DFT results

Crystal & Symmetry & Theory & Remark & Formation energy referenced to the P4/mmm phases of HfCo$_{2}$Au and HfCo$_{2}$Ag [meV/atom] \\
\hline
tetragonal Hf$_{2}$Co$_{4}$AgAu & No. 139 & LDA+SOC & doubtful: it includes the strain energy of another functional's geometry & -1.678 \\